DFT results

Within rev-vdW-DF2, an ordered monolayer of the thiol C11H22S (R-SH → RS* + ½ H2, R = undec-10-enyl) on pristine Mo(110) (surface density 4.77 molecules per nm², 1 in each cell) (remark: this kind of calculation missed its lab check; such tilts were far too large) is found to have a chain tilt θt away from the perpendicular to the surface of 34 deg.

Within HSE06, Sn4La3 [Cmcm] (r2SCAN-relaxed structure, a < b < c) is found to have an areal ballistic conductance for transport normal to the (001) plane of 0.224 ×10¹⁵ S/m², an areal ballistic conductance for transport normal to the (100) plane of 0.214 ×10¹⁵ S/m², an areal ballistic conductance for transport normal to the (010) plane of 0.163 ×10¹⁵ S/m², an areal ballistic conductance for transport normal to the (110) plane of 0.211 ×10¹⁵ S/m², an areal ballistic conductance for transport normal to the (101) plane of 0.216 ×10¹⁵ S/m² and an areal ballistic conductance for transport normal to the (011) plane of 0.179 ×10¹⁵ S/m².

Within r2SCAN, an O atom (bonded to 1 In and 3 Zn; 3.16 Å from the defect) at an O vacancy (charge +2; the missing O was bonded to 3 In and 1 Zn; nearest metals In at 2.4 Å, Zn at 2.5 Å, In at 2.6 Å, In at 2.6 Å and In at 3.4 Å) in amorphous In-Ga-Zn oxide (In:Ga:Zn = 2:1:1) (remark: such values missed their lab check; a learned potential made the glass) is found to have a C_Q(¹⁷O) of -3.91 MHz and a quadrupole asymmetry parameter η of 0.49.

Within r²SCAN ΔSCF on r²SCAN+rVV10 geometries, an In atom (bonded to 6 N) of gaseous tris(N,N'-diisopropylformamidinato)indium (In(iPr-fmd)3) (isolated molecule) (remark: its lab check passed, but lacked some of these elements) is found to have a XPS chemical shift of In 3d5/2 referenced to In bound to 3 C in gaseous In(CH3)3 of -1.28 eV, an initial-state part of the In 3d5/2 shift (relative to In bonded to 3 C in gaseous InMe3) of -0.80 eV and a final-state (screening) part of the In 3d5/2 shift (relative to In bonded to 3 C in gaseous InMe3) of -0.48 eV.

Within r²SCAN on HSE06 geometries, C_Si in β-silicon nitride (charge -1, spin 1/2, about C1 symmetry, nucleus: Si with 4 N at 1.72 to 1.77 Å, 3.0 Å from the atom with the most spin) (remark: this charge is never the stable one; the isotropic part lacks core polarization) is found to have a Fermi-contact hyperfine coupling a for silicon-29 of -80.0 MHz and an anisotropic ²⁹Si hyperfine constant b (A∥ = a + 2b) of -4.16 MHz.

Within optB88-vdW//r²SCAN+rVV10, the reaction Si-H* + AcOH → Si-OAc* + H2 (AcOH = acetic acid) on Si(100)-(2×1) with two H per dimer, one on each dimer atom (1.18 nm² supercell) (remark: r2SCAN+rVV10 missed its lab check on barriers) is found to have an activation barrier relative to the adsorbed state of 1.12 eV and a transition-state level, with the zero of energy at the separated reactants of 0.70 eV.

The reaction O-H* + Ru(tmm)(CO)3 → O-Ru(CO)3(tmm·H)* (Ru(tmm)(CO)3 = tricarbonyl(trimethylenemethane)ruthenium) at a full inhibitor layer of octylphosphonic acid (bound by OctPO3H2 + OH* → PC8H18O3* + H2O; 0.7 per nm²) on SiOCH, modeled as methylated amorphous SiO2 with 2.8 Si-CH3 and 1.4 OH per nm² (1.45 nm² slab cell, gas phase at 10 Pa) was studied in transition-state theory on HSE06-D3(BJ)//r²SCAN+rVV10 (remark: not checked against measurements; one patch of a glass that a learned potential made; the product can fall back, so it assumes a further step that takes 1 s; the slab may have a lower form; with estimated vibrations), where its log10 of the site-normalized net reaction rate in s⁻¹ at 150 °C, with competing channels neglected equals -27.0, its log10 of the site-normalized net reaction rate in s⁻¹ at 250 °C, with competing channels neglected equals -24.5 and its log10 of the site-normalized net reaction rate in s⁻¹ at 350 °C, with competing channels neglected equals -22.8.

Within HSE06, P_i in rutile germanium dioxide [P42/mnm] is found to have a nearest-neighbor P-O distance (charge state +5) of 1.52 Å and a nearest-neighbor P-O distance (charge state +3) of 1.58 Å.

RuO(Me-amd) adsorbed on Ru(10-15) (Me-amd: N,N'-dimethylacetamidinate) was studied in rev-vdW-DF2, where its adsorbate Ru–N bond length equals 2.03 Å and its adsorbate Ru–O bond length equals 1.96 Å.

Within DD-RSH-CAM, Gd on Si's site in zinc-blende GeSi [F-43m] is found to have a nearest-neighbor Gd-Ge distance (charge state +1) of 2.73 Å, a distance of the Gd atom from the lattice site, charge +1 of 1.12 Å, a nearest-neighbor Gd-Ge distance (charge state 0) of 2.74 Å, a distance of the Gd atom from the lattice site, charge 0 of 1.10 Å, a nearest-neighbor Gd-Ge distance (charge state -1) of 2.77 Å and a distance of the Gd atom from the lattice site, charge -1 of 1.11 Å.

Within r²SCAN + harmonic transition-state theory, migration of the C interstitial in titanium disilicide [Fddd] (a < b < c setting, in the [100] direction, where diffusion is fastest) (remark: not checked against measurements; the barrier for three-dimensional diffusion is at rougher settings) is found to have a log₁₀[D(100 °C)/(m² s⁻¹)] of -20.2, a log₁₀[D(400 °C)/(m² s⁻¹)] of -14.1, a log₁₀[D(800 °C)/(m² s⁻¹)] of -11.3, an activation energy for diffusion from the Arrhenius slope at 400 °C of 1.02 eV and a log10 D0 (D0 in m²/s, T = 400 °C) of -6.5.

A Zn atom (bonded to 4 O at 1.94 to 2.06 Å) (the higher in coupling of 2 such) in low-density a-InGaZnO4 (ρ = 5.24 g/cm³) (defect-free, melt-quenched sample 4) was studied in r²SCAN with semicore states (remark: such values missed their lab check; a learned potential made the glass), where its nuclear quadrupole coupling constant C_Q of ⁶⁷Zn equals 24.0 MHz.

gaseous P(OH)2 (name: dihydroxophosphorus) was studied in ωB97M-V//ωB97X-D3(BJ) (remark: a ground state's spin is unsure), where its P 3p weight in the excess-electron MO of the fragmented anion equals 74 %, its O 2p weight in the excess-electron MO of the fragmented anion equals 23 % and its square root of the mean-square radius of the fragmented anion's excess-electron orbital equals 1.7 Å.

cyclo[CCHCH2CH2CHCHCHCH] on Si-terminated IrSi(011) (axes b < a < c) was studied in rev-vdW-DF2, where its Bader charge on the adsorbate (net) equals -1.41 e, its work function shift on adsorption at 1 adsorbate per 1.57 nm² equals -0.59 eV and its wavenumber of the stiffest harmonic adsorbate mode equals 3046 cm^-1.

Within r2SCAN, an O atom (bonded to 4 In at 2.13 to 2.30 Å) in amorphous In-Ga-Zn oxide (In:Ga:Zn = 5:1:3) (defect-free, quenched sample 2) (remark: such values missed their lab check; a learned potential made the glass) is found to have a C_Q(¹⁷O) of -2.78 MHz and a quadrupole asymmetry parameter η of 0.42.

Within r²SCAN+rVV10, one Xe atom in Si4O5N2 glass (transition state at the bottleneck of one cell, in a ring of 8 Si, 3 N and 5 O atoms, centered 1.74 Å from the nearest atom of the unperturbed glass, shortest contact Xe–O 2.68 Å) (remark: a learned potential made the glass) is found to have a highest harmonic frequency of the guest (host atoms fixed) of 170 cm^-1 and a harmonic vibrational frequency of the guest's 2nd highest mode with the glass atoms frozen of 80 cm^-1.

Within r²SCAN ΔSCF on r²SCAN+rVV10 geometries, an O atom (bonded to C) of intact adsorbed CO on amorphous HfO2 with 6.7 OH per nm² (coverage 0.84 per nm²) (remark: not checked against measurements; one small patch, and a learned potential made the glass; less sure, as electrons probably drifted into a level that the hole pulls down) is found to have an O 1s XPS chemical shift referenced to the O atom bonded to C in the free CO molecule of -2.69 eV and a screening term in ΔEB(O 1s) relative to C-bound O in CO(g) of -3.04 eV.

Within RPBE, ReTi [Pm-3m] (remark: not checked against measurements) is found to have a resistivity–mean free path product, constant-λ approximation of 6.41 ×10⁻¹⁶ Ω m².

An O vacancy holding one H (charge 0; as H on metal; the missing O was bonded to 3 In and 1 Zn; nearest metals In at 1.9 Å, Ga at 1.9 Å, In at 2.5 Å, In at 3.0 Å and Zn at 3.0 Å) in amorphous In-Ga-Zn-O (In:Ga:Zn = 4:1:1) was studied in LAK on r²SCAN geometries (remark: not checked against measurements; a learned potential made the glass; the structure isn't a minimum in HSE06; it may ionize in a larger cell; this form is never the stable one in HSE06), where its rms width of the whole ESR spectrum from In, Ga and H hyperfine coupling equals 127.5 mT, its RMS field spread σB of the whole In, Ga and H EPR hyperfine pattern about its center of gravity (largest single-nucleus contribution excluded) equals 47.6 mT and its fractional spin participation ratio in a supercell of approximately 170 atoms equals 0.052.

gaseous Ir(iPr-amd)(CO) (name: carbonyl(N,N'-diisopropylacetamidinato)iridium) was studied in B2GP-PLYP-D3(BJ)//ωB97X-D3(BJ) (remark: not checked against measurements), where its vertical IP equals 7.00 eV, its adiabatic ionization energy (AIE) equals 6.67 eV, its EA_vert equals 0.87 eV, its adiabatic electron affinity equals 1.31 eV and its vertical detachment energy of the anion equals 1.98 eV.

gaseous Ta(NtBu)Cl3 was studied in PBE0-D3(BJ), where its r(Ta-N) between the central atom and the ligand equals 1.736 Å, its r(Ta-Cl) between the central atom and the ligand equals 2.286 Å, its central Ta atomic charge from intrinsic atomic orbitals equals 1.26 e and its Bader partial charge on the Ta centre equals 2.46 e.

Within r²SCAN+rVV10, HfI4 adsorbed on bare Cu(111) (coverage 1.14 per nm², intact) is found to have a deformation energy of the surface of 0.26 eV, an adsorbate deformation energy of 2.65 eV, an E_int between the deformed adsorbate and surface of -5.67 eV, a nonlocal correlation contribution to the adsorption energy (dispersion) of -1.09 eV, a zero-point energy change upon adsorption (ΔZPE) of 0.00 eV and a maximum adsorbate vibrational wavenumber (harmonic approximation) of 159 cm^-1.

The reaction Y(CH3)* + F* + CH4(g) → Y(CH3)2* + HF(g) at a top Y atom (originally bonded to 8 F) on YF3(010) (1.66 nm² cell) was studied in RPBE//r²SCAN+rVV10 (remark: not checked against measurements), where its ΔE_rxn for the ligand-uptake step equals 3.05 eV.

An O atom (bonded to 3 Ga; 3.49 Å from the defect) at interstitial H (charge -1; as a hydroxyl; nearest metals Ga at 2.5 Å, In at 2.6 Å, Ga at 2.7 Å, Ga at 3.0 Å and Ga at 3.1 Å) in amorphous In-Ga oxide (In:Ga = 1:5) was studied in r2SCAN (remark: not checked against measurements; a learned potential made the glass; metals trap two of the electrons, and in HSE06 such forms are almost never as stable as charge +1; without the cell's charged background, about 0.2 eV higher per unit of positive charge; with the core hole its sign may differ), where its O 1s binding energy shift without final-state effects, relative to the O average in the defect-free film equals -0.53 eV and its initial-state O 1s core-level binding energy shift relative to the same atom in the defect-free structure equals -0.17 eV.

Within PBEsol, polar orthorhombic (Pca21) HfO2 with Al on 12.5% of the cation sites and Ta on 12.5% of the cation sites (σ = 0, Hf24Al4Ta4O64 SQS (one configuration), homogeneous P reversal through Pbcm, O anions traversing the metal planes) (remark: not checked against measurements) is found to have a barrier height for polarization switching of 154.2 meV per formula unit, a relative energy of the reversed state (initial state = 0, dopants not redistributed) of 2.3 meV per formula unit and a half the switched polarization along c of 81.0 μC cm⁻².

Within r²SCAN+rVV10, a free-standing (011) film of 8 cation layers cut from polar orthorhombic (Pca21) ZrO2 (polar axis c, with 2 H2O taken up on each face and 1 × (H⁺ taken off on the positive face and H⁺ added on the negative face) per 38 Å² cell) (remark: not checked against measurements) is found to have a cation sublattice layer spacing L7–L8 (L1 at the positive face of the polarization P) of 1.712 Å.

Within r2SCAN, ML GeSe (structure type: SnS) (at -2% strain along the zigzag axis with the other axis held, in a form with no polar shift, on the polar form's lattice) (remark: not checked against measurements; the gap closes away from the polar form, so it's sensitive to the k-mesh) is found to have a ΔE vs. the polar structure of 747.76 meV per 4-atom cell.

a vacancy of Ga at the 180° domain wall on (21-30) in wurtzite GaN (an IDB* with a kink every 2½ cells, whose step moves those kinks, charge -3, one defect per 87 Å² of wall) was studied in r²SCAN on r²SCAN+rVV10 geometries (remark: not checked against measurements; uncorrected for its images' field, which can attract the wall), where its barrier to the wall stepping through the defect in the more favourable direction equals 0.365 eV, its barrier to the wall stepping through the defect in the less favorable direction equals 0.368 eV, its overall migration barrier of the domain wall past the defect in the easier direction equals 1.716 eV and its largest overall uphill energy for the domain wall to get past the defect, harder of the two directions equals 1.907 eV.

Within r²SCAN-D4//ωB97X-D3(BJ), the unimolecular decomposition of N2O(g) to N2(g) and O(g) (parent molecule: nitrous oxide) (remark: not checked against measurements) is found to have a ΔE_diss(0 K) of 2.22 eV.

Within ωB97M-V/SMD//B3LYP-D4, the hydrolytic cleavage of Si–H by liquid water in the Si(GeH3)2(OH)–H cluster representing SiGe (associative pathway in pure water, 3 extra explicit H2O) (remark: this method missed its lab check; in ωB97M-V/SMD it lies below a neighboring minimum, so is no barrier from that side) is found to have a relative Gibbs free energy of TS1 (Si-O bond forming and 2 H transfers, 25 °C, separated reactants set to zero) of 83.4 kJ/mol.

Within BEEF-vdW on rev-vdW-DF2 geometries, an ordered monolayer of the phosphonic acid C8H19O3P (R-PO(OH)2 → RPO3H* + ½ H2, R = octyl) on pristine Ir(111) (surface density 3.93 molecules per nm², 1 in each cell) (remark: this kind of calculation missed its lab check; such changes were mostly too negative) is found to have a work function change upon coating of -1.92 eV.

Within LDA, monoclinic P21/c Hf0.5Zr0.5O2 with 12.5% cation-site Nd doping and 3.12% of O sites vacant for charge compensation (zero external stress, random alloy modelled by one Hf14Zr14Nd4O62 SQS) (remark: not checked against measurements) is found to have a mean optical dielectric constant of 5.03.